Computed values

Formula & Space group & System & Method & Remark & γ$_{surf}$ [J m⁻²] \\
\hline
EuZn2Sn2 & P4/nmm & (100) surface, 6.8 Å film & HSE06 & doubtful: it includes the strain energy of another functional's geometry & 0.62 \\
Nb$_4$Pt & C2/m & (100) surface plane, film 13.2 angstroms in thickness & r2SCAN & - & 3.23 \\
AuBi$_2$Mg$_6$ & P$\bar{6}$2m & (10$\bar{1}$0) surface plane, film 6.6 angstroms in thickness & r²SCAN+SOC & doubtful: it includes the strain energy of another functional's geometry & 0.51 \\
Pd2Cu7 & P-31m & (11-20) surface, 9.0 Å film & r2SCAN & - & 1.71 \\
B$_6$HfV$_2$ & P6/mmm & (10$\bar{1}$0) surface plane, film 13.7 angstroms in thickness & mBEEF & doubtful: it includes the strain energy of another functional's geometry & 3.47 \\
BP$_2$Ti$_6$ & P$\bar{6}$2m & (10$\bar{1}$0) surface plane, film 5.6 angstroms in thickness & r2SCAN & - & 2.40 \\
PtNi8 & I4/mmm & (100) surface, 3.7 Å film & PBEsol & - & 2.55 \\
Co8Si & I4/mmm & (110) surface, 15.6 Å film & SevenNet-0 (machine-learned potential) & - & 2.21 \\
Cl$_6$GeMnTl$_2$ & R$\bar{3}$ & (10$\bar{1}$0) surface plane, film 8.3 angstroms in thickness & HISS & not the ground state; doubtful: it includes the strain energy of another functional's geometry & 0.06 \\
CdPb$_2$SeTe$_2$ & C2/m & (110) surface plane, film 8.3 angstroms in thickness & HSE06 & - & 0.14 \\
Fe6Co5Ni & P-3m1 & (10-10) surface, 6.9 Å film & HSE06 & doubtful: it includes the strain energy of another functional's geometry & 2.76 \\
AlCu$_2$FeO$_4$ & P$\bar{3}$m1 & (10$\bar{1}$0) surface plane, film 12.2 angstroms in thickness & r²SCAN+rVV10 & doubtful: it includes the strain energy of another functional's geometry & 1.08 \\
ThCr2Si2-type As$_2$BaRu$_2$ & - & (101) surface plane, film 7.8 angstroms in thickness & PBEsol & - & 1.45 \\
AuZn$_5$ & P2$_1$/m & (010) surface plane, film 12.0 angstroms in thickness & HSE12s & doubtful: it includes the strain energy of another functional's geometry & 0.93 \\
FeNiGe & P63/mmc & (10-10) surface, 10.4 Å film & PBEsol & not the ground state & 1.76 \\
In5P2As3 & C2 & (100) surface, 14.2 Å film & PBEsol & - & 0.82 \\
HfZr2MoC4 & R3m & (11-20) surface, 4.8 Å film & r2SCAN & - & 3.34 \\
Ba$_3$Ga$_2$ & C2/c & (110) surface plane, film 18.4 angstroms in thickness & r²SCAN+SOC & doubtful: it includes the strain energy of another functional's geometry & 0.41 \\
In$_2$Mg$_3$Ni$_2$ & R$\bar{3}$m & (0001) surface plane, film 13.9 angstroms in thickness & r2SCAN & - & 0.94 \\
N$_5$Ti$_6$ & C2/m & (110) surface plane, film 4.3 angstroms in thickness & HSE06 & doubtful: it includes the strain energy of another functional's geometry & 2.64 \\
CuGa$_3$Ir$_4$ & I4/mmm & (100) surface plane, film 8.5 angstroms in thickness & HISS & doubtful: it includes the strain energy of another functional's geometry & 2.18 \\
GaRuSr & P4/nmm & (101) surface plane, film 15.1 angstroms in thickness & PBEsol & - & 1.10 \\
CaO$_4$Y & Cm & (010) surface plane, film 5.6 angstroms in thickness & SOGGA & doubtful: it includes the strain energy of another functional's geometry & 0.98 \\
Al$_2$BaZn & R$\bar{3}$m & (11$\bar{2}$0) surface plane, film 8.6 angstroms in thickness & PBEsol+D3(BJ) & doubtful: it includes the strain energy of another functional's geometry & 1.00 \\
Au$_4$BaLa & P6/mmm & (11$\bar{2}$0) surface plane, film 7.1 angstroms in thickness & r²SCAN+SOC & doubtful: it includes the strain energy of another functional's geometry & 0.92 \\
ordered Li$_3$As$_{0.5}$Sb$_{0.5}$ & P$\bar{6}$m2 & (11$\bar{2}$0) surface plane, film 9.0 angstroms in thickness & mBEEF & doubtful: it includes the strain energy of another functional's geometry & 0.54 \\
AgMgSc$_4$Zn$_2$ & R$\bar{3}$m & (11$\bar{2}$0) surface plane, film 7.2 angstroms in thickness & r2SCAN & - & 1.32 \\
Zr2RhAu6 & C2/m & (001) surface, 6.2 Å film & HSE06 & doubtful: it includes the strain energy of another functional's geometry & 1.65 \\
AgAuPt$_2$Sc$_4$ & R$\bar{3}$m & (11$\bar{2}$0) surface plane, film 4.7 angstroms in thickness & r²SCAN+SOC & doubtful: it includes the strain energy of another functional's geometry & 1.19 \\
SrSiV2O8 & P-3 & (10-10) surface, 4.6 Å film & HISS & doubtful: it includes the strain energy of another functional's geometry & 0.89 \\
Pd$_2$Ta & I4/mmm & (001) surface plane, film 16.7 angstroms in thickness & HSE06 & doubtful: it includes the strain energy of another functional's geometry & 2.19 \\
IrMg$_5$Pd$_4$ & P4/mmm & (110) surface plane, film 9.0 angstroms in thickness & r2SCAN & - & 1.41 \\